First-principles data

formula & case & method & remark & Bader charge of the molecule [e] & longest bond length in the molecule [Å] & largest displacement of an atom of the glass [Å] & strain energy of the glass [eV] \\
\hline
HfSiO$_{4}$ in non-crystalline form & one H2O molecule, saddle point at the diffusion bottleneck in one simulation cell, ring of 2 Hf + 5 Si + 7 O, center 1.82 Å from the nearest unperturbed host atom, closest contact d(H–O) = 1.77 Å & r²SCAN+rVV10 & a learned potential made the glass; for the intact gas, which may also react with the glass & 0.00 & 0.977 & 0.77 & 0.58 \\